DFT results

crystal & case & theory & remark & result \\
\hline
In-Zn-O in the amorphous phase (In:Zn at. ratio 1:2) & O atom (bonded to 1 In and 4 Zn; 3.12 Å from the defect) at interstitial H (charge -1; as H on metal; nearest metals Zn at 1.6 Å, Zn at 1.7 Å, In at 2.8 Å, Zn at 2.8 Å and Zn at 3.3 Å) & HSE06 on r2SCAN geometries & such values missed their lab check; a learned potential made the glass; usually not the lowest form at this charge & quadrupole coupling C_Q of ¹⁷O 2.85 MHz \\
low quartz SiO2(10-10) with 7.6 vicinal silanols per square nanometre & etch step (*O)2SiF2 + HF(g) + NH3(g) → (*O)SiF3 + *OH + NH3(g) (HF breaking the Si-O back bond, with NH3 as the proton's relay; once the site has reacted with 1 HF), simulation cell of 1.31 nm² & rev-vdW-DF2//r2SCAN+rVV10 & not checked against measurements & reaction energy (from the separated reactants to the separated products) -0.06 eV; reaction energy (from the separated reactants to the separated products, at the best site found) -0.56 eV; reaction energy (from the separated reactants to the adsorbed products, before desorption) -0.67 eV \\
SiHI3 adsorbed on Si/Ti-terminated C54-TiSi2(131) (axes a < b < c) & - & r2SCAN+rVV10//rev-vdW-DF2 & the same calculation in rev-vdW-DF2 missed its lab check on binding energies; some starts fell apart, so it may be short-lived & harmonic free energy of adsorption at 10 Pa (200 °C) -1.52 eV; harmonic free energy of adsorption at 10 Pa (300 °C) -1.26 eV; harmonic free energy of adsorption at 10 Pa (400 °C) -1.01 eV \\
ligand exchange Hf(N(CH3)2)4 + SiH(CH3)3 → HfH(N(CH3)2)3 + Si(CH3)3(N(CH3)2) in the gas phase & - & ωB97X-D3(BJ) & - & Hf-H distance (new bond in the first product) 1.90 Å; Hf-H Mayer bond order (new bond in the first product) 0.98; Hirshfeld charge on the Hf in the first product 0.61 e; Si-N distance (new bond in the second product) 1.74 Å; Si-N Mayer bond order (new bond in the second product) 1.07; Hirshfeld charge on the Si in the second product 0.41 e \\
monoclinic Ga2O3 & point defect C(O), charge -1, spin 1/2, on the O site with 3 Ga at a mean 1.87 Å, about Cs symmetry, nucleus: Ga with 6 O at 1.94 to 2.12 Å, 3.43 Å from the atom with the most spin & PBEsol on HSE06 geometries & the isotropic part lacks core polarization & isotropic ⁶⁹Ga hyperfine coupling a -5.64 MHz; axial ⁶⁹Ga hyperfine coupling b (A∥ = a + 2b) 0.38 MHz \\
HfSiO4 film on the Si(001) substrate & Hf atom (bonded to 4 O at 1.92 to 2.27 Å and 1 Si at 2.81 Å; 2.0 Å from the defect's centre; 1.6 Å into the amorphous HfSiO4 from the interface) at an O vacancy (charge 0; 2.8 Å into the amorphous HfSiO4 from the interface) in a stack & PBEsol ΔSCF on HSE06 geometries & atoms' shifts narrowly missed their lab check; one small model of the interface; includes a wider rearrangement of the stack; atoms move off their sites; a final state kept from drawing electrons into an empty level; the frozen core made Hf's shifts 21% too large in test molecules & core-level Hf 4f binding-energy shift (relative to the mean line inside the amorphous HfSiO4 without the defect) -0.90 eV; initial-state part of the Hf 4f shift (relative to the mean line inside the amorphous HfSiO4 without the defect) -0.42 eV; final-state (screening) part of the Hf 4f shift (relative to the mean line inside the amorphous HfSiO4 without the defect) -0.48 eV \\
the reaction SiBrCH3* → CH3* + SiBr* on Si-terminated Mo5Si3(110) & - & RPBE//rev-vdW-DF2 & - & activation barrier from the adsorbed reactant 1.66 eV \\
amorphous In-Ga-Zn-O (In:Ga:Zn = 1:3:2) & O atom (bonded to 1 In, 2 Ga and 1 Zn; to 1 In and 2 Ga without the defect; 3.35 Å from the defect) at an O vacancy (charge 0; the missing O was bonded to 1 In and 2 Zn; nearest metals Zn at 1.8 Å, In at 1.8 Å, Zn at 1.8 Å, In at 3.4 Å and In at 3.4 Å) & LAK on r2SCAN geometries & such values missed their lab check; a learned potential made the glass & quadrupole coupling C_Q of ¹⁷O -3.19 MHz \\